Q: What does our DFT code (PBE) give for the Pd(100)/MgO/NiO/MgO stack at +2% strain?
A: The work function Φ is 3.32 eV, the E<sub>order</sub> is 167 meV, the stress in the film is -11.4 N/m and the work of separation is 0.877 J/m^2.

Task: estimate the PBE+U result for Au(100)|MgO|NiO|MgO at −0.4% strain.
Answer: work function Φ 3.60 eV, E<sub>order</sub> 75.9 meV, stress in the film -2.41 N/m and work of separation 0.358 J/m^2

Q: What does VASP (PBE+U) give for silver (100) with two NiO layers plus a top NiO layer under 2% tension?
A: The work function Φ is 3.59 eV, the E<sub>order</sub> is 54.3 meV and the work of separation is 0.481 J/m^2.

Task: estimate the spin-polarised PBEsol result for the strained Rh/Ni<sub>2</sub>/Co<sub>1</sub>/Re<sub>1</sub>/Au<sub>1</sub>/Ag<sub>1</sub> multilayer (ε = +0.8%).
Answer: work function Φ 4.89 eV and work per unit area to detach the cap 6.73 J/m^2

Q: What does VASP (PBE+U) give for Ag(100)|MgO|MnO|MnO at −0.5% strain?
A: The work function Φ is 2.90 eV, the E<sub>order</sub> is 78.2 meV and the work of separation is 0.410 J/m^2.

Q: What does VASP (PBE+U) give for the Ag(100)/NiO/ZnO/NiO stack at +0.7% strain?
A: The work function Φ is 3.61 eV, the E<sub>order</sub> is 59.1 meV and the work of separation is 0.475 J/m^2.

Q: What does Quantum ESPRESSO (ultrasoft) give for Pt/Co1/Re1/Ag1 at −0.8% strain?
A: The work function Φ is 4.83 eV and the work per unit area to detach the cap is 6.72 J/m^2.

Q: What does VASP (PBE+U) give for MgO/NiO/MgO/Ag(100) at −2% strain?
A: The work function Φ is 2.99 eV, the E<sub>order</sub> is 64.7 meV and the work of separation is 0.314 J/m^2.

Q: What does our DFT code (r²SCAN) give for Pt(100)|NiO|MgO at −0.3% strain?
A: The work function Φ is 3.15 eV, the E<sub>order</sub> is 142 meV and the work of separation is 1.15 J/m^2.